DFT results

| Compound | Space group | System | Functional | Remark | Result |
|---|---|---|---|---|---|
| Cs$_2$CaMnBr$_6$ | P$\bar{3}$m1 | - | PBEsol | without LO-TO splitting | highest optical phonon frequency at Γ 256 cm⁻¹ |
| Ga$_4$Se$_3$S$_2$ | C2/m | - | HSE06 | - | formation energy per atom -0.49 eV/atom |
| LaCuAl$_6$ | P4/mmm | - | LDA | - | atomic volume 18.4 Å³ per atom |
| SrCdO2 | P4/mmm | - | WC | - | atomic volume 15.4 Å³ per atom |
| Ca$_2$HfZrSb$_4$ | P2/m | - | HSE06 | - | density of electronic states g(E) within roughly 0.4 eV on either side of the Fermi level 0.163 states/eV per atom |
| TiCoSi | P4/nmm | at 15 gigapascals | r2SCAN | - | lowest ω$_{opt}$(Γ) (< 0 if imaginary) 186.0 cm⁻¹ |
| TiAg$_5$ | P4/mmm | - | MACE-MPA-0 (machine-learned potential) | - | Hill shear modulus 25.69 GPa; polycrystalline Young's modulus (Hill) 70.13 GPa; stiffness matrix element C11 128.4 GPa; stiffness matrix element C12 49.45 GPa; stiffness matrix element C13 78.46 GPa; stiffness matrix element C33 111.3 GPa |
| In$_5$GaAs$_6$ | P31m | - | PBEsol | - | Hill shear modulus 27.56 GPa; polycrystalline Young's modulus (Hill) 71.28 GPa; stiffness matrix element C11 97.06 GPa; stiffness matrix element C12 42.39 GPa; stiffness matrix element C13 30.90 GPa; stiffness matrix element C33 114.0 GPa |
| CuP | Cmcm | in the unit cell of RuP | HSE12s+SOC | doubtful | Fermi velocity averaged over the Fermi surface 7.985 10⁵ m/s |
| InGaAlSb3 | P3m1 | - | HSE06 | - | calculated E$_g$ 0.54 eV |
| wolframite-type ScNbO4 | P2/c | - | HISS | - | atomic volume 11.5 Å³ per atom |
| K$_2$PF$_5$ | I4mm | - | mBEEF | doubtful | directional harmonic mean hole mass ⟨1/m$_h$*⟩⁻¹ 5.224 m₀ |
| HfZrPd$_3$Ag | Imm2 | - | AM05 | - | calculated E$_g$ 0.00 eV |
| Pb$_2$Sn$_2$Se$_2$STe | Cm | +1% (001) biaxial strain | PET-OMat-S (machine-learned potential) | - | strain energy per atom 1.157 meV per atom; average in-plane normal stress (+ tensile, − compressive) 0.453 GPa |
| BeHg$_3$S$_4$ | I$\bar{4}$2m | - | r2SCAN | - | atomic volume 22.4 Å³ per atom |
| SrZn$_2$P$_2$ | I4/mmm | - | SOGGA11 | - | B$_0$ 52 GPa |
| LaLuNi6Cu4 | P6/mmm | - | N12 | - | density of electronic states g(E) within roughly 0.4 eV on either side of the Fermi level 0.716 states/eV per atom; ΔH$_{mix}$ relative to LaNi$_3$Cu$_2$ (P6/mmm) and LuNi$_3$Cu$_2$ (P6/mmm) 3.560 meV per atom |
| Sr$_2$AgMg | Amm2 | - | r2SCAN | - | density of electronic states g(E) within roughly 0.2 eV on either side of the Fermi level 0.727 states/eV per atom; Fermi velocity averaged over the Fermi surface 4.544 10⁵ m/s |
| Ca$_3$MgSe$_4$ | Pm$\bar{3}$m | - | PBEsol | - | formation energy per atom -1.81 eV/atom |
| Y$_2$RhAuAl$_4$ | Amm2 | - | PBEsol | - | density of electronic states g(E) within roughly 0.2 eV on either side of the Fermi level 0.454 states/eV per atom; Hill shear modulus 54.40 GPa; polycrystalline Young's modulus (Hill) 138.4 GPa; ν$_H$ 0.272; v$_L$ (polycrystal) 5.177 km/s; aggregate shear-wave velocity V$_S$ 2.897 km/s |
| BeGaAlSe$_4$ | I$\bar{4}$ | - | WC | - | formation energy per atom -0.74 eV/atom |
| La$_4$Ga$_2$Si$_5$Ge | C2 | - | HSE06 | - | atomic volume 22.2 Å³ per atom |
| Fe4HfSi3 | P4/mmm | - | SevenNet-0 (machine-learned potential) | - | Hill shear modulus 70.48 GPa; polycrystalline Young's modulus (Hill) 194.6 GPa; stiffness matrix element C11 404.2 GPa; stiffness matrix element C12 221.6 GPa; stiffness matrix element C13 241.3 GPa; stiffness matrix element C33 277.8 GPa |
| Sr$_3$InO | Pm$\bar{3}$m | - | r2SCAN | - | formation energy per atom -1.46 eV/atom |